Al2Sc (space group Fd-3m), missing Al atom (V(Al)) by RPBE + dilute-defect thermodynamics (remark: not checked against measurements) -> effective formation energy at low temperature (stoichiometric crystal) 1.39 eV